compound	symmetry	system	functional	result	measured
monoclinic TiTa2W2Mo4	No. 12	-	DFT (r2SCAN)	minimum interatomic distance 2.685 Å	-
rhombohedral Fe	No. 166	(0001) face, film 3.9 angstroms in thickness	DFT (r2SCAN)	E_surf 2.9 J/m2	Fe (Im-3m): mean surface energy 1.95 J/m²
trigonal CaGe2	No. 164	neutral vacant Ge site (VGe) (site 2 of 4), supercell of 36 atoms	hybrid DFT (HSE06)	electronic DOS in a window of about ±0.4 eV centered on the Fermi energy 0.154 states/eV per atom	-
tetragonal SrAg2GeSi	No. 107	(1 0 0) face, film 4.4 angstroms in thickness	DFT (r2SCAN)	E_vac − E_F 3.3 eV	-